Calculations on the (001) facet of YPS (Pnma, orthorhombic) (top layer S, then S and Y) with DFT-r2SCAN yield a tensile surface stress averaged over directions of 2.9 N/m.